| crystal | space group | case | functional | result |
|---|---|---|---|---|
| MnNiS₄ | - | P substitutional on S (P_{S}) (next to 1 Mn and 2 Ni) in a sheet, 1 in 24 | DFT-r2SCAN | length of lattice vector a 3.344 Å; b-axis lattice constant 5.799 Å; thickness between the outermost atoms 2.637 Å; mean dopant-site bond length (CN = 3) 2.243 Å; areal strain based on area per atom 0.900 % |
| (001)-oriented monoclinic MgGaAs surface | C2, no. 5 | 15.0 Å film | DFT-r2SCAN | density of electronic states g(E) within roughly 0.2 eV on either side of the Fermi level 0.049 states/eV per atom |
| orthorhombic SrGeOSe₂ | P2₁2₁2₁, no. 19 | La substitutional on Sr (La_{Sr}), 1 in 8 | DFT-PBEsol | total spin magnetic moment of the cell 1 μB; max. atomic spin moment ms 0.189 μB |
| zinc telluride | - | C substitutional on Zn (C_{Zn}), 1 in 16 | MACE-MPA-0+D3(BJ) (machine-learned potential) | substitution energy E_sub 5.4 eV |